Calculated properties

crystal; space group; case; functional; binding energy with respect to EF [eV]; core-level shift [eV]; initial-state shift [eV]; final-state screening contribution to the chemical shift [eV]
Ti3TaN4; Pm-3m; Ta 4f core level, reference: tantalum, in space group 229; r²SCAN; 23.91; 2.31; 2.30; 0.01
ordered W0.75Mo0.25; P4/mmm; 4f core orbital of tungsten, reference: tungsten, in space group 229; r²SCAN; 31.36; -0.04; -0.01; -0.03